Calculations on lithium lanthanum aluminum oxide (Li₂LaAlO₄) (space group I-42m, no. 121) (+0.8% biaxial strain in the (110) plane) with r2SCAN+D3(BJ) yield a cell volume per atom of 11.2 Å³/atom.